Computed values

r²SCAN run on AcCO in C2/m finished: average QTAIM charge of Ac = 2.22 e, average QTAIM charge of C = -0.77 e, average QTAIM charge of O = -1.45 e
r²SCAN+rVV10 run on Cs2(SH)I in P21/m finished: average QTAIM charge of Cs = 0.81 e, average QTAIM charge of H = -0.11 e, average QTAIM charge of S = -0.72 e, average QTAIM charge of I = -0.78 e
r²SCAN+rVV10 run on CuC5O2N2H3Br in Pmc21 finished: average QTAIM charge of Cu = 1.09 e, average QTAIM charge of C = 0.84 e, average QTAIM charge of O = -1.20 e, average QTAIM charge of N = -1.31 e, average QTAIM charge of H = 0.11 e, average QTAIM charge of Br = -0.57 e
r²SCAN+rVV10 run on Br4ClInK4 in I4/m finished: average QTAIM charge of K = 0.84 e, average QTAIM charge of In = 0.72 e, average QTAIM charge of Br = -0.81 e, average QTAIM charge of Cl = -0.83 e
r²SCAN run on IrP2Ti6 in P-62m finished: average QTAIM charge of Ti = 1.14 e, average QTAIM charge of Ir = -2.74 e, average QTAIM charge of P = -2.05 e
r²SCAN run on Ni8Au in I4/mmm finished: average QTAIM charge of Ni = 0.07 e, average QTAIM charge of Au = -0.59 e
r²SCAN run on FeNi3Ge in C2/c finished: average QTAIM charge of Fe = 0.50 e, average QTAIM charge of Ni = -0.17 e, average QTAIM charge of Ge = 0.00 e
r²SCAN run on Hf3Co8Ni in R3m finished: average QTAIM charge of Hf = 1.51 e, average QTAIM charge of Co = -0.52 e, average QTAIM charge of Ni = -0.34 e
r²SCAN+U+rVV10 run on Cl6MgTiTl in Cc finished: average QTAIM charge of Tl = 0.80 e, average QTAIM charge of Mg = 1.74 e, average QTAIM charge of Ti = 1.93 e, average QTAIM charge of Cl = -0.75 e
r²SCAN run on La2Rh3IrSb4 in P-4m2 finished: average QTAIM charge of La = 1.59 e, average QTAIM charge of Rh = -0.85 e, average QTAIM charge of Ir = -1.04 e, average QTAIM charge of Sb = 0.10 e
r²SCAN run on FeLaSc2 in P4/mmm finished: average QTAIM charge of La = -0.24 e, average QTAIM charge of Sc = 1.13 e, average QTAIM charge of Fe = -2.01 e
r²SCAN+rVV10 run on C20H26N4O6S2 in P-1 finished: average QTAIM charge of C = 0.21 e, average QTAIM charge of H = 0.16 e, average QTAIM charge of O = -1.27 e, average QTAIM charge of N = -0.82 e, average QTAIM charge of S = 1.28 e
r²SCAN run on Ag4AlCa2Ga3 in P-4m2 finished: average QTAIM charge of Ca = 1.42 e, average QTAIM charge of Ag = -0.88 e, average QTAIM charge of Ga = -0.12 e, average QTAIM charge of Al = 1.06 e
r²SCAN run on Cu2Ge4TaZr in P4mm finished: average QTAIM charge of Zr = 1.50 e, average QTAIM charge of Ta = 1.17 e, average QTAIM charge of Cu = -0.12 e, average QTAIM charge of Ge = -0.61 e
r²SCAN run on Ga6La in P4/nbm finished: average QTAIM charge of La = 1.36 e, average QTAIM charge of Ga = -0.23 e
r²SCAN run on B2IrRuSr in I-4m2 finished: average QTAIM charge of Sr = 1.43 e, average QTAIM charge of Ru = -0.31 e, average QTAIM charge of Ir = -0.81 e, average QTAIM charge of B = -0.16 e
r²SCAN+rVV10 run on C16H12N2NiO8S4 in P-1 finished: average QTAIM charge of N = -1.37 e, average QTAIM charge of H = 0.30 e, average QTAIM charge of Ni = 0.57 e, average QTAIM charge of C = 0.55 e, average QTAIM charge of O = -1.22 e, average QTAIM charge of S = -0.11 e
r²SCAN run on Co2Pd3 in R-3m finished: average QTAIM charge of Co = 0.19 e, average QTAIM charge of Pd = -0.13 e
r²SCAN+U run on CrF6Na in Pnma finished: average QTAIM charge of Na = 0.92 e, average QTAIM charge of Cr = 2.50 e, average QTAIM charge of F = -0.57 e
r²SCAN run on As3O9Y in Cc finished: average QTAIM charge of Y = 2.38 e, average QTAIM charge of As = 2.87 e, average QTAIM charge of O = -1.22 e
r²SCAN+rVV10 run on Br6KNa2Sc in R3 finished: average QTAIM charge of K = 0.84 e, average QTAIM charge of Na = 0.88 e, average QTAIM charge of Sc = 1.95 e, average QTAIM charge of Br = -0.76 e
r²SCAN+rVV10 run on Br6PdRb2Sn in Fm-3m finished: average QTAIM charge of Rb = 0.88 e, average QTAIM charge of Pd = 0.49 e, average QTAIM charge of Sn = 1.29 e, average QTAIM charge of Br = -0.59 e
r²SCAN run on NbVW2 in Immm finished: average QTAIM charge of Nb = 0.49 e, average QTAIM charge of V = 0.62 e, average QTAIM charge of W = -0.56 e
r²SCAN run on SnZr in Pnma finished: average QTAIM charge of Zr = 1.25 e, average QTAIM charge of Sn = -1.25 e